Formula; System; Method; Remark; Result
Al(OMe)3 adsorbed on hydroxylated α-Al2O3(0001), with 15.3 bridging OH per nm²; associative (non-dissociative) adsorption at 0.73 nm⁻²; ωB97M-V//r2SCAN+rVV10; "not checked against measurements; counts from the monomer, though the vapour can be largely dimers"; adsorbate binding energy E_b (more negative = stronger binding) -2.67 eV
SiMeCl3 adsorbed on α-cristobalite SiO2(101) with 4.9 single silanols per nm²; associative (non-dissociative) adsorption at 0.61 nm⁻²; r2SCAN+rVV10; this method missed its lab check; adsorbate binding energy E_b (more negative = stronger binding) -0.48 eV
CO/Ru(0001) with 9.8 CO nm⁻² preadsorbed; simulation cell of 1.02 nm² in the surface plane; rev-vdW-DF2; this method missed its lab check on clean surfaces; "adsorption energy ΔE_ads (exothermic negative) -1.74 eV; adsorption energy difference from the bare surface (positive if weaker) 0.29 eV"
SiMe3F adsorbed on Si(100)-(2×1), with one H on each dimer atom; associative (non-dissociative) adsorption at 0.85 nm⁻²; HSE06-D3//r2SCAN+rVV10; not checked against measurements; adsorbate binding energy E_b (more negative = stronger binding) -0.43 eV
MoO2I adsorbed on Mo(110); -; rev-vdW-DF2; "this method missed its lab check; a bond is so stretched that an adsorbate may be little more than its pieces; some starts fell apart, so it may be short-lived"; "adsorption energy ΔE_ads (exothermic negative) -6.31 eV; formation energy w.r.t. Mo(s) + HI(g) + H₂O(g) + H₂(g) -4.56 eV"
CO on a Ge(100)-(2×1) slab whose dimer atoms each carry one H; associative (non-dissociative) adsorption at 0.78 nm⁻²; rev-vdW-DF2//r2SCAN+rVV10; not checked against measurements; adsorbate binding energy E_b (more negative = stronger binding) -0.14 eV
MoF6 adsorbed on chlorinated monoclinic HfO2(-111), with 2.3 terminal Cl and 6.9 bridging Cl per nm²; coverage 0.76 per nm², intact; HSE06-D3//r2SCAN+rVV10; not checked against measurements; adsorbate binding energy E_b (more negative = stronger binding) -0.41 eV
atomic Br adsorbed on Si0.5Ge0.5(100)-(2×1), with one H on each dimer atom; coverage of 0.82 nm⁻²; ωB97M-V//r2SCAN+rVV10; "not checked against measurements; one random arrangement of the alloy; a bond of the surface opens"; "adsorbate binding energy E_b (more negative = stronger binding) -1.53 eV; E_ads (vs. ½ Br₂) -0.52 eV"
β-Si₃N₄(0001) with 6.0 F and 6.0 NH per nm² and adsorbed WF₆; associative (non-dissociative) adsorption at 0.67 nm⁻²; RPBE-D3//r2SCAN+rVV10; not checked against measurements; adsorbate binding energy E_b (more negative = stronger binding) -0.34 eV
CF2 adsorbed on bare cubic TaN(100), distorted; coverage 0.65 per nm², intact; vdW-DF2; "the same calculation in r2SCAN+rVV10 missed its lab check; the thin slab distorts; the surface is metastable, as it has a lower form; at best metastable, as a reacted form is lower in r2SCAN+rVV10"; adsorbate binding energy E_b (more negative = stronger binding) -2.22 eV
cyclo[CH2CH2CH2CH2CHCH] adsorbed on N/Ti-terminated TiN(100); -; RPBE//rev-vdW-DF2; the same calculation in rev-vdW-DF2 missed its lab check; "adsorption energy ΔE_ads (exothermic negative) 0.32 eV; formation energy with CH₄(g) and H₂(g) as reference states 6.34 eV"
Ta(NMe2)5 adsorbed on a free monolayer of MoS2, with one top S in 16 missing; associative (non-dissociative) adsorption at 0.72 nm⁻²; HSE06-D3//r2SCAN+rVV10; "not checked against measurements; the gap nearly closes, so it's sensitive to the cell and method"; adsorbate binding energy E_b (more negative = stronger binding) -1.21 eV